Q: What does GGA-PBEsol give for RhCd2 [P4/mmm] ((001) biaxial strain, ε∥ = +1.6%, ε⊥ = 0)?
A: The density of states within about 0.2 eV of the Fermi level is 0.386 states/eV per atom, the mean Fermi velocity is 7.026 10⁵ m/s, the energy relative to the unstrained cell is 5.728 meV/atom and the mean in-plane stress, positive in tension is 3.189 GPa.

Q: What does SCAN give for merenskyite (PdTe2) (at a pressure of 3 GPa)?
A: The density of states within about 0.2 eV of the Fermi level is 0.453 states/eV per atom and the mean Fermi velocity is 7.541 10⁵ m/s.

Task: estimate the RPBE result for TiSi [Cmmm] ((001) biaxial strain, ε = +2.25%).
Answer: density of states within about 0.2 eV of the Fermi level 0.628 states/eV per atom, energy relative to the unstrained cell 8.544 meV/atom and mean in-plane stress, positive in tension 3.911 GPa

Q: What does GGA-PBEsol give for Mn3FeSi4 [R3]?
A: The density of states within about 0.2 eV of the Fermi level is 0.762 states/eV per atom, the spin polarisation near the Fermi level is -39.45 % and the largest spin moment on one atom is 0.797 μB.